Simulation summary

LAK on r2SCAN geometries predicts that an O atom (of a hydroxyl; neighbours Ga at 2.06 Å (which has 5 O), Zn at 2.14 Å (5 O), In at 2.17 Å (6 O); H at 0.964 Å; 0.96 Å from the defect) at interstitial H (charge +1; as a hydroxyl; nearest metals Ga at 2.3 Å, In at 2.5 Å, Ga at 2.5 Å, Zn at 2.6 Å and Ga at 2.7 Å) in melt-quenched amorphous InGaZnO$_4$ (quench rate 270 K/ps) (remark: such values missed their lab check; a learned potential made the glass) has a nuclear quadrupole coupling constant C_Q of ¹⁷O of -6.50 MHz and an EFG asymmetry parameter η of 0.35.
HSE06 on r2SCAN geometries gives an O atom (bonded to 1 Ga and 2 Zn; 3.48 Å from the defect) at an O vacancy (charge +2; the missing O was bonded to 1 Ga and 3 Zn; nearest metals Zn at 2.1 Å, Ga at 2.3 Å, Zn at 2.5 Å, Zn at 2.6 Å and Zn at 3.1 Å) in non-crystalline In–Ga–Zn oxide with [In]:[Ga]:[Zn] = 1:3:6 (remark: such values missed their lab check; a learned potential made the glass; includes a lasting rearrangement of the glass) a nuclear quadrupole coupling constant C_Q of ¹⁷O of 5.52 MHz.
LAK on r2SCAN geometries gives an O atom (bonded to 2 In and 1 Zn; 3.72 Å from the defect) at an O vacancy holding one H (charge +1; as H on metal; the missing O was bonded to 1 In, 1 Ga and 1 Zn; nearest metals Ga at 1.7 Å, Zn at 2.1 Å, In at 2.1 Å, In at 3.6 Å and In at 3.8 Å) in non-crystalline In–Ga–Zn oxide with [In]:[Ga]:[Zn] = 2:1:1 (remark: such values missed their lab check; a learned potential made the glass) a nuclear quadrupole coupling constant C_Q of ¹⁷O of 4.69 MHz.
HSE06 on r2SCAN geometries predicts that an O atom (bonded to 3 In and 1 Ga; 3.05 Å from the defect) at an O vacancy holding one H (charge +1; as H on metal; the missing O was bonded to 3 In and 1 Ga; nearest metals In at 2.1 Å, Ga at 2.1 Å, In at 2.4 Å, In at 2.6 Å and In at 3.3 Å) in a-In-Ga-O (cation ratio In:Ga = 2:1) (remark: such values missed their lab check; a learned potential made the glass) has a nuclear quadrupole coupling constant C_Q of ¹⁷O of 2.13 MHz.
r2SCAN with semicore states gives an O atom (bonded to 3 In and 1 Zn at 2.02 to 2.26 Å) (the highest in coupling of 3 such) in non-crystalline In–Ga–Zn oxide with [In]:[Ga]:[Zn] = 3:1:2 (no defects, quench #4) (remark: such values missed their lab check; a learned potential made the glass) a nuclear quadrupole coupling constant C_Q of ¹⁷O of 3.79 MHz.
r²SCAN predicts that an O atom (bonded to 3 In and 1 Zn; 2.75 Å from the defect) at an O vacancy (charge +2; the missing O was bonded to 2 In and 1 Ga; nearest metals In at 2.0 Å, In at 2.2 Å, Ga at 2.3 Å, In at 3.6 Å and Zn at 3.8 Å) in amorphous In-Ga-Zn oxide (In:Ga:Zn = 10:1:1) (remark: such values missed their lab check; a learned potential made the glass; includes a lasting rearrangement of the glass) has a nuclear quadrupole coupling constant C_Q of ¹⁷O of 1.24 MHz and an EFG asymmetry parameter η of 0.74.
LAK on r2SCAN geometries predicts that an O atom (bonded to 1 In and 3 Zn; 3.46 Å from the defect) at an O vacancy holding one H (charge -1; as H on metal; the missing O was bonded to 2 In and 2 Zn; nearest metals Zn at 1.8 Å, In at 2.0 Å, Zn at 2.3 Å, In at 2.7 Å and In at 3.7 Å) in non-crystalline In–Ga–Zn oxide with [In]:[Ga]:[Zn] = 5:1:6 (remark: such values missed their lab check; a learned potential made the glass; it may ionize in a larger cell; metals trap two of the electrons, and in HSE06 such forms are almost never as stable as charge +1) has a nuclear quadrupole coupling constant C_Q of ¹⁷O of 2.87 MHz.
LAK on r2SCAN geometries gives an O atom (bonded to 2 Ga and 1 Zn; 3.53 Å from the defect) at an O vacancy (charge +2; the missing O was bonded to 2 Ga and 1 Zn; nearest metals Ga at 2.3 Å, Zn at 2.7 Å, Ga at 3.2 Å, Ga at 3.4 Å and Zn at 3.5 Å) in non-crystalline In–Ga–Zn oxide with [In]:[Ga]:[Zn] = 1:3:2 (remark: such values missed their lab check; a learned potential made the glass) a nuclear quadrupole coupling constant C_Q of ¹⁷O of 4.83 MHz.